At the rev-vdW-DF2 level, a sheet of Ge2SSe [P21/m] (3 layers) (remark: doubtful) shows a hole mass (harmonic mean over directions) of 0.695 m_e.
At the MACE-MPA-0 (machine-learned potential) level, the point defect Ru_Ni^{0} in RuNiAl3 [I4mm] (relative to the pure elements, supercell of 25 atoms) shows a formation energy of -0.3 eV.
At the DFT-PBE level, CrTiCN [P4/mmm] (remark: not the ground state) shows a magnetic moment of 0.6 μB per atom.
At the SevenNet-0 (machine-learned potential) level, the α-PbO2-type GeO2(010) surface (5.4 Å thin film) shows a surface energy of 1.0 J/m².
At the DFT (LDA) level, a neutral N vacancy (next to 4 Hf and 2 Zr) in ZrHfN2 [P4/mmm] (32-atom cell) shows a density of states within about 0.4 eV of the Fermi level of 0.330 states/eV per atom.
At the r2SCAN+D3(BJ) level, a freestanding sheet of MoSeTe [Pnma] (1L) shows a mean distance to the nearest neighbour of 2.590 Å, a height between the outermost atoms of 3.744 Å, a lattice constant a of 3.417 Å and a lattice constant b of 5.900 Å.
According to PET-OMat-S+D3(BJ) (machine-learned potential), Ga4Se3S [Cm] has a volume of 24 Å³ per atom.
According to DFT-r2SCAN, the Sc2AlN3(100) surface [C2/m] (9.2 Å thin film) has an electron affinity of 3.0 eV.